Calculated properties

| Compound | Space group | Case | Functional | Remark | Result |
|---|---|---|---|---|---|
| amorphous SiO2 with 4.1 OH per nm² | - | bis(ethylcyclopentadienyl)ruthenium adsorbed on a full inhibitor layer of (dimethylamino)trimethylsilane (bound by SiMe3(NMe2) + H* → SiC3H9* + C2H7N; 2.8 per nm²), 1.45 nm² cell | transition-state theory on r²SCAN+rVV10 | not checked against measurements; one patch of a glass that a learned potential made; the slab has a lower form; with estimated vibrations | base-10 logarithm of the rate constant for desorption of the intact molecule in s⁻¹ at 150 °C 11.8 |
| amorphous In-Ga-Zn oxide (In:Ga:Zn = 1:3:2) | - | O atom (bonded to 2 Ga and 2 Zn; 2.07 Å from the defect) at interstitial H (charge +1; as a hydroxyl; nearest metals Zn at 2.4 Å, Zn at 2.5 Å, Ga at 2.6 Å, Zn at 2.7 Å and In at 2.7 Å) | r2SCAN meta-GGA | such values missed their lab check; a learned potential made the glass | ¹⁷O quadrupolar coupling constant C_Q 3.10 MHz; electric-field-gradient (EFG) asymmetry η 0.76 |
| bulk LaCl3 | P63/m | etch reaction LaCl3(s) + TMEDA(g) → LaCl3(TMEDA)(g) (TMEDA = tetramethylethylenediamine) | r²SCAN+rVV10 | - | ΔE_rxn per atom removed (overall reaction) 1.27 eV |
| silicon carbide | P63mc, No. 186 | 4H polytype, (11-20) biaxial tension, equal in-plane strains, zero stress normal to the plane | r2SCAN meta-GGA | - | volume strain εV at 0.8% in-plane biaxial strain 1.4 %; volume strain εV at 2% in-plane biaxial strain 3.5 %; volume strain εV at 4% in-plane biaxial strain 7.2 %; volume strain εV at 6% in-plane biaxial strain 11.0 %; volume strain εV at 8% in-plane biaxial strain 15.1 %; volume strain εV at 10% in-plane biaxial strain 19.3 % |
| HF/MoSi2(110) (tetragonal phase, Mo/Si-terminated) | - | - | detailed balance with unit sticking on RPBE//rev-vdW-DF2 | the same calculation in rev-vdW-DF2 missed its lab check on binding energies | desorption rate constant at 200 °C, log10(k/s⁻¹) 13.9; desorption rate constant at 300 °C, log10(k/s⁻¹) 14.0; desorption rate constant at 400 °C, log10(k/s⁻¹) 14.0 |
| Zr_Se defect in a free-standing 1T-ZrSe2 monolayer | - | - | dielectric-dependent range-separated hybrid r²SCAN | the same atoms are lower as another defect; such values missed their lab check | charge-state transition level (2+/+) referenced to the VBM 1.02 eV; charge-state transition level (2+/+) under the CBM 0.81 eV; (+2/+1) charge transition level relative to the vacuum level -5.48 eV |
| amorphous In-Zn oxide (In:Zn = 1:1) | - | O atom (bonded to 3 In and 1 Zn; 3.56 Å from the defect) at interstitial H (charge +1; as a hydroxyl; nearest metals Zn at 2.5 Å, Zn at 2.6 Å, Zn at 2.6 Å, Zn at 2.7 Å and Zn at 2.7 Å) | r2SCAN meta-GGA | such values missed their lab check; a learned potential made the glass; the structure isn't a minimum in HSE06; includes a lasting rearrangement of the glass | ¹⁷O quadrupolar coupling constant C_Q 3.42 MHz; electric-field-gradient (EFG) asymmetry η 0.47 |
| titanium trialuminide | I4/mmm, No. 139 | Pd dopant on a Ti site, chemical potentials bounded by the elemental phases or spontaneous vacancy formation, competing compounds not considered | RPBE on r²SCAN geometries | not checked against measurements | defect formation energy of dissolved Pd, Ti-rich chemical potentials, bulk Pd reference 0.28 eV; defect formation energy of dissolved Pd, Al-rich chemical potentials, bulk Pd reference -1.27 eV |
| bare Al(111) | - | surface Al atom (bonded to 9 Al, and to N of the adsorbate; 0.1 Å above the adsorbate-free surface's top heavy atom; one of 3 alike) beside adsorbed atomic N, coverage 0.91 per nm² | r²SCAN on r²SCAN+rVV10 geometries | - | ground-state q_Bader(Al) 0.93 e; QTAIM charge of Al in the presence of the core hole, including the hole's charge -0.19 e |
| a-GaZnO (Ga:Zn = 2:1) | - | O atom (bonded to 3 Ga; 2.70 Å from the defect) at an O vacancy holding one H (charge -1; as H on metal; the missing O was bonded to 3 Ga; nearest metals Ga at 1.4 Å, Ga at 1.6 Å, Ga at 2.2 Å, Ga at 3.4 Å and Zn at 3.4 Å) | r2SCAN meta-GGA | not checked against measurements; a learned potential made the glass; metals trap two of the electrons, and in HSE06 such forms are almost never as stable as charge +1; without the cell's charged background, about 0.2 eV higher per unit of positive charge; with the core hole its sign may differ | initial-state O 1s core-level binding energy shift relative to the O average in the defect-free film -0.73 eV; defect-induced initial-state shift in the O 1s binding energy of the same atom -0.20 eV |
| InGaZnO4 (amorphous, quench rate = 3 K/ps) | - | In atom (bonded to 5 O at 2.09 to 2.23 Å), no defects, quench #1 | r²SCAN with semicore states | such values missed their lab check, which had only other elements; a learned potential made the glass | C_Q(¹¹⁵In) 409 MHz |
| Cu80O20 (amorphous) | - | liquid-quenched | DFT (PBEsol) | a learned potential made the glass | density d 7.78 g/cm3 |
| hydroxylated α-Al2O3(0001) (15.3 bridging OH/nm²) | - | N atom (in C10H24MoN3; bonded to C and Mo; accepting an H bond from O; one of 2 alike) of the adsorbed product of the step O-H* + Mo(NtBu)2(NMe2)2 → O-Mo(NtBu)2(NMe2)* + HNMe2, areal coverage of 0.73 per square nanometer | PBEsol ΔSCF on r²SCAN+rVV10 geometries | its lab check passed, but had no case like this; the product may have lower forms | EB(N 1s) (adsorbate-free surface E_vac = 0, calibrated to one experimental line) 401.75 eV |
| dissociation of adsorbed C2H5 into adsorbed CH3CH and H on Cu(111) | - | - | optB88-vdW//rev-vdW-DF2 | the same calculation in rev-vdW-DF2 missed its lab check | Ea from the adsorbed reactant 1.21 eV |
| CoSi | P213 | Co on Si's site | RPBE + dilute-defect thermodynamics | not checked against measurements | E_f,eff (low T, stoichiometric composition) 1.15 eV |
| interstitial O in a stack of amorphous SiO2 between Ru(0001) electrodes with 1.1 more O per nm² | - | 1.2 Å from the electrode's outer plane at interface 1, 10.5×10¹³ per cm² | HSE06 hybrid DFT | one site in one model; run without spin | Bader electron transfer from the defect to the electrode -0.92; oxygen Bader charge -0.94 e |
| the gas-phase dissociative ionization e⁻ + SiCl2I2 → SiCl2I⁺ + I + 2 e⁻ | - | - | B2GP-PLYP-D3(BJ)//ωB97X-D3(BJ) | not checked against measurements | thermochemical threshold at 0 K 10.54 eV |
| reaction TaCp(CO)3* → TaCp(CO)2* + CO* on Al-terminated Al3Ta(110) | - | - | harmonic transition-state theory on rev-vdW-DF2 | this method missed its lab check on barriers | log10 of the forward rate constant in s⁻¹ at 200 °C 1.1; log10 of the forward rate constant in s⁻¹ at 300 °C 3.2; log10 of the forward rate constant in s⁻¹ at 400 °C 4.7; log10 of the site-normalized backward rate constant in s⁻¹ at unit coverages, 300 °C 2.3 |
| a C dangling bond (backed by three Si) near the interface of SiO2 on the polar faces of 4H-SiC | - | 0.8 Å into the 4H-SiC from interface 2, the C face, (000-1), of 4H-SiC against SiO2, total charge 0, reaction: C• + H2 → C-H + H | HSE06 hybrid DFT | one path at one site in one model; the products have a lower arrangement; this method missed its lab check | energy of the final state with respect to the neutral dangling bond plus free H2 0.53 eV |
| reaction Rh(Me-amd)(CO)2(g) + 5/4 O2(g) → Rh(s) + 2 HCN(g) + 3 CO(g) + CH4(g) + 3/2 H2O(g) | - | Me-amd: N,N'-dimethylacetamidinate | optB88-vdW//rev-vdW-DF2 | this method missed its lab check, putting depositions too far uphill | ΔE_rxn (electronic) -0.72 eV; Gibbs free energy change at 200 °C for gaseous reactants and products each at 1 bar -4.77 eV; Gibbs free energy change at 300 °C for gaseous reactants and products each at 1 bar -5.53 eV; Gibbs free energy change at 400 °C for gaseous reactants and products each at 1 bar -6.28 eV |
| the aqueous cleavage of the Si-As bond of Si(OH)3-AsH2 (a cluster model of arsenic-doped silicon) by water | - | 3 further explicit waters, in pure water, associative path | ωB97M-V/SMD//B3LYP-D4 | this method missed its lab check; the change with temperature is unreliable | Gibbs free energy barrier at 80 °C (largest rise from the reactants or any preceding minimum) 80.5 kJ mol⁻¹; common logarithm of the transition-state theory (TST) rate per bond per second in pure water at 80 °C 1.0; Gibbs free energy barrier at 160 °C (largest rise from the reactants or any preceding minimum) 91.9 kJ mol⁻¹; common logarithm of the transition-state theory (TST) rate per bond per second in pure water at 160 °C 1.9 |
| CH2OH on the Al/Sc-terminated (111) surface of Al3Sc | - | - | optB88-vdW//rev-vdW-DF2 | the same calculation in rev-vdW-DF2 missed its lab check | ΔEf (vs. CH4(g), H2O(g), H2(g)) 0.79 eV |
| LuGe2 | Cmcm | - | DFT (PBEsol) | not checked against measurements | ρ₀λ product along a (constant mean free path approximation) 13.3 ×10⁻¹⁶ Ω m²; (ρ₀λ)_b, constant mean free path 18.8 ×10⁻¹⁶ Ω m²; product of bulk resistivity and electron mean free path for current along c, with constant mean free path 9.48 ×10⁻¹⁶ Ω m²; (ρ₀λ)_avg, average over transport directions, constant mean free path 12.8 ×10⁻¹⁶ Ω m² |
| amorphous phase of In-Ga-Zn-O with 2:2:1 cation stoichiometry | - | O atom (bonded to 3 Ga; 3.86 Å from the defect) at interstitial H (charge -1; as a hydroxyl; nearest metals Zn at 2.3 Å, Ga at 2.4 Å, Ga at 2.4 Å, In at 2.8 Å and In at 2.9 Å) | r2SCAN meta-GGA | not checked against measurements; a learned potential made the glass; it may ionize in a larger cell; metals trap two of the electrons, and in HSE06 such forms are almost never as stable as charge +1; without the cell's charged background, about 0.2 eV higher per unit of positive charge; with the core hole its sign may differ | initial-state O 1s core-level binding energy shift relative to the O average in the defect-free film 0.55 eV; defect-induced initial-state shift in the O 1s binding energy of the same atom -0.34 eV |